Computed values

1. ZrAl (Cmcm), 0.2 at% Al above stoichiometry: r2SCAN + transition-state theory with r2SCAN vibrations (remark: this method missed its lab check on diffusion in compounds; a lower path may exist) activation energy for net-transport (non-tracer) diffusion of whole formula units along the b axis at 300 °C 4.09 eV, log10 of the mass-transport (not tracer) diffusion coefficient of whole formula units in cm²/s at 100 °C along the b axis -58.5, log10 of the mass-transport (not tracer) diffusion coefficient of whole formula units in cm²/s at 300 °C along the b axis -39.2, log10 of the mass-transport (not tracer) diffusion coefficient of whole formula units in cm²/s at 400 °C along the b axis -33.8, pre-exponential factor of the net-transport (non-tracer) diffusion coefficient of whole formula units along the b axis 0.0006 cm²/s, diffusional activation volume, net transport of stoichiometric formula units rather than tracer, b direction 0.82 atomic volumes